Simulation summary

When the recoil ejection of HfF5 from the surface of initially bare monoclinic HfO2(-111), then modified (O replaced by 2 F: 10.7 per nm²) (kick along the outward normal to the group HfF5 as a whole with ligands that it shared with its neighbours, which has 2 Hf-F and 3 F-Hf bonds to the surface and whose Hf lies 1.89 Å below the highest atom, 1.31 nm² cell at 0 K, one trajectory after a recoil of 8.789 eV) is calculated with r²SCAN molecular dynamics (remark: may be off, as the trajectory didn't conserve energy well), the angle of its flight from the normal (as the HfF4 comes clear) is 3 degrees, the kinetic energy of its lateral motion (as the HfF4 comes clear) is 0.00 eV, the kinetic energy of its rotation and vibration (as the HfF4 comes clear) is 1.02 eV, the kinetic energy of the slab (as the HfF4 comes clear) is 2.34 eV and the largest displacement in the slab (as the HfF4 comes clear) is 1.21 Å.